First-principles data

compound & symmetry & case & theory & remark & result \\
\hline
V$_{3}$Se$_{2}$ & I4/mmm, tetragonal & lattice fixed to that of V$_{3}$Te$_{2}$ & r2SCAN+D3(BJ) & - & density of states within about 0.2 eV of the Fermi level 0.702 states/eV per atom \\
BAl$_{3}$N$_{3}$Sb & P3m1, trigonal & - & TM & - & density of states within about 0.2 eV of the Fermi level 0.158 states/eV per atom \\
Ag$_{3}$AuSe$_{2}$ & R32, rhombohedral & - & optB86b-vdW & - & density of states within about 0.2 eV of the Fermi level 0.067 states/eV per atom \\
CoSi & Pnma, orthorhombic & +1.2% (001) biaxial strain & LDA & - & density of states within about 0.2 eV of the Fermi level 0.646 states/eV per atom \\
TaV$_{3}$CN & Cm, monoclinic & - & optB88-vdW & doubtful: the cells may differ in a second way, such as a distortion that only some of them made, so their differences needn't come from the stated change & density of states within about 0.2 eV of the Fermi level 0.561 states/eV per atom \\
YScCu2Ge2 & P3m1 & - & LDA & - & density of states within about 0.2 eV of the Fermi level 0.197 states/eV per atom \\
In2BNP2 & Cm & -2.25% uniaxial strain along [001], other dimensions held & PBEsol & - & density of states within about 0.2 eV of the Fermi level 0.054 states/eV per atom; energy relative to the unstrained cell 4.581 meV/atom; uniaxial stress, positive in tension -3.955 GPa \\
Y$_{2}$IrSi & Amm2, orthorhombic & - & HISS & - & density of states within about 0.2 eV of the Fermi level 0.438 states/eV per atom; mean Fermi velocity 4.085 10⁵ m/s \\
Rb$_{2}$PdF$_{5}$ & P4/mmm, tetragonal & +2.4% biaxial strain in (100), no Poisson relaxation & rev-vdW-DF2 & - & density of states within about 0.2 eV of the Fermi level 0.076 states/eV per atom; energy relative to the unstrained cell 5.477 meV/atom; mean in-plane stress, positive in tension 1.694 GPa \\
NiPt$_{2}$Cu & Pmmm, orthorhombic & - & r2SCAN & - & density of states within about 0.2 eV of the Fermi level 0.756 states/eV per atom; mean Fermi velocity 3.864 10⁵ m/s; spin polarisation near the Fermi level -54.59 %; largest spin moment on one atom 1.067 μB \\
Ag$_{3}$CuAl$_{4}$ & P4/mmm, tetragonal & - & PBEsol & - & density of states within about 0.2 eV of the Fermi level 0.362 states/eV per atom; elastic constant C11 157.4 GPa; elastic constant C12 80.11 GPa; elastic constant C13 91.64 GPa; elastic constant C33 125.0 GPa; elastic constant C44 -7.67 GPa \\
Ta2P3 & P-6m2 & - & optPBE-vdW & - & density of states within about 0.2 eV of the Fermi level 0.662 states/eV per atom; shear modulus (Hill average) 76.92 GPa; Young's modulus (Hill average) 195.3 GPa; elastic constant C11 194.6 GPa; elastic constant C12 57.75 GPa; elastic constant C13 132.8 GPa \\
Y$_{2}$ZnIn & Fm-3m, cubic & +1% (110) biaxial strain & vdW-DF-cx & - & density of states within about 0.2 eV of the Fermi level 0.752 states/eV per atom; mean Fermi velocity 3.161 10⁵ m/s \\
Ir$_{2}$MnAl & P4/mmm, tetragonal & - & BLYP & - & density of states within about 0.2 eV of the Fermi level 0.649 states/eV per atom; mean Fermi velocity 2.885 10⁵ m/s; spin polarisation near the Fermi level 84.30 %; largest spin moment on one atom 3.597 μB \\
AgCo$_{4}$Sn & F-43m, cubic & - & optB86b-vdW & - & density of states within about 0.2 eV of the Fermi level 1.488 states/eV per atom; spin polarisation near the Fermi level -70.05 %; largest spin moment on one atom 1.481 μB \\
Ti$_{2}$N & P6$_{3}$/mmc, hexagonal & - & PBEsol & - & density of states within about 0.2 eV of the Fermi level 1.099 states/eV per atom; Drude plasma energy (mean over directions) 2.943 eV; Drude plasma energy (in the basal plane) 2.917 eV; Drude plasma energy (along c) 2.994 eV; resistivity times mean free path, ρλ (mean over directions) 11.53 10⁻¹⁶ Ω m²; resistivity times mean free path, ρλ (in the basal plane) 11.15 10⁻¹⁶ Ω m² \\
L12 NbCo3 & Pm-3m & - & MS1 & - & density of states within about 0.2 eV of the Fermi level 0.613 states/eV per atom; mean Fermi velocity 3.199 10⁵ m/s \\
TaPd6In & P4/mmm & - & HSE06 & - & density of states within about 0.2 eV of the Fermi level 0.113 states/eV per atom \\
Ti$_{2}$Mo$_{2}$Rh & I4/mmm, tetragonal & - & HSEsol & - & density of states within about 0.2 eV of the Fermi level 0.264 states/eV per atom \\
CaYZn$_{4}$ & F-43m, cubic & - & AM05 & - & density of states within about 0.2 eV of the Fermi level 0.433 states/eV per atom \\
Hf$_{4}$SiC$_{2}$As & P-6m2, hexagonal & lattice fixed to that of Ti$_{4}$SiC$_{2}$As & r2SCAN & - & density of states within about 0.2 eV of the Fermi level 0.287 states/eV per atom \\
Ca$_{2}$NiAuIn$_{4}$ & Amm2, orthorhombic & - & v2-sregTM & - & density of states within about 0.2 eV of the Fermi level 0.396 states/eV per atom \\
Zn$_{2}$CoSn & P6$_{3}$/mmc, hexagonal & - & LDA & - & density of states within about 0.2 eV of the Fermi level 0.369 states/eV per atom \\
TiCo$_{4}$Ge$_{3}$ & I4/mmm, tetragonal & - & optB88-vdW & - & density of states within about 0.2 eV of the Fermi level 0.931 states/eV per atom; spin polarisation near the Fermi level -47.59 %; largest spin moment on one atom 0.646 μB \\
PbGeP$_{2}$ & I-42d, tetragonal & lattice fixed to that of CdGeP$_{2}$ & HSE06 & - & density of states within about 0.2 eV of the Fermi level 0.204 states/eV per atom \\
Cr$_{3}$MnGa$_{2}$ & P4mm, tetragonal & - & r2SCAN & - & density of states within about 0.2 eV of the Fermi level 0.682 states/eV per atom \\
Cd$_{2}$SnSiBi$_{4}$ & I-4, tetragonal & - & r2SCAN & - & density of states within about 0.2 eV of the Fermi level 0.042 states/eV per atom \\
Ba$_{2}$TiTaO$_{6}$ & P4/mmm, tetragonal & lattice fixed to that of Ba$_{2}$ZrTaO$_{6}$ & HSE06 & - & density of states within about 0.2 eV of the Fermi level 0.241 states/eV per atom \\
YScGa$_{2}$N$_{4}$ & P4/mmm, tetragonal & - & HSE06 & - & density of states within about 0.2 eV of the Fermi level 0.023 states/eV per atom; shear modulus (Hill average) 138.2 GPa; Young's modulus (Hill average) 336.0 GPa; elastic constant C11 347.1 GPa; elastic constant C12 118.5 GPa; elastic constant C13 122.8 GPa \\
HfAuCuAl & F-43m & on the lattice of HfIrCuAl & PBEsol & - & density of states within about 0.2 eV of the Fermi level 0.308 states/eV per atom; mean Fermi velocity 7.242 10⁵ m/s; Drude plasma energy (mean over directions) 5.590 eV; resistivity times mean free path, ρλ (mean over directions) 12.56 10⁻¹⁶ Ω m² \\
BaSr$_{3}$Co$_{2}$Pd$_{2}$N$_{2}$ & Fmmm, orthorhombic & +1% (010) biaxial strain & r2SCAN & - & density of states within about 0.2 eV of the Fermi level 0.408 states/eV per atom; energy relative to the unstrained cell 2.540 meV/atom; mean in-plane stress, positive in tension 1.915 GPa \\
Cd$_{4}$Bi & P-3m1, trigonal & lattice fixed to that of In$_{4}$Bi & r2SCAN & - & density of states within about 0.2 eV of the Fermi level 0.423 states/eV per atom \\